[r2SCAN] HfZr2N4 (Pnma), (001) surface: ionization energy = 5.36 eV
[r2SCAN] (151)-oriented Sn3InY2 surface (Cmmm, No. 65): work function φ = 3.67 eV
[HSE06] Ag2K2GeSe4 (Fddd, No. 70): computed Eg^dir = 2.10 eV
[DD-RSH-CAM with spin-orbit coupling] ordered Mg0.5Zn0.5S (P-4m2, No. 115): computed Eg = 4.68 eV
[r2SCAN+rVV10] tin ditelluride (P-3m1, No. 164): atomic volume = 32.3 Å³/atom
[r2SCAN+rVV10] FePb31Se32 (Pm-3m, No. 221): maximum local magnetic moment = 3.52 μ_B, μ_0M_s = 0.00 T, magnetic energy difference ΔE = E_other − EFM (lowest-energy other order) = -2 meV per magnetic atom
[r2SCAN] trivanadium tetrasulfide (P63/m, No. 176): maximum local magnetic moment = 1.71 μ_B, μ_0M_s = 0.00 T, magnitude of the spin polarization at the Fermi level = 0.00 %, magnetic energy difference ΔE = E_other − EFM (lowest-energy other order) = -119 meV per magnetic atom
[an optimally tuned hybrid with spin-orbit coupling] ferroelectric LiTaO3 (R3c): computed Eg = 5.94 eV; vs lab value: band gap 4.7 eV
[HSEsol] In31MnO32 (I4mm, No. 107): formation enthalpy = -1.42 eV atom⁻¹
[HSEsol] Al27Cu9As17NSe18 (Pmm2, No. 25): magnetization M = 0.00 μB/atom
[r2SCAN] AgSbTe (Pnma), neutral Ag vacancy, Ag-rich: ΔEf = 0.23 eV
[r2SCAN] Zn3Rb2O4 (C2/c, No. 15): ρ_calc = 5.14 g cm⁻³, energy above the convex hull of competing phases = -29 meV per atom, atomization energy per atom = 3.46 eV atom⁻¹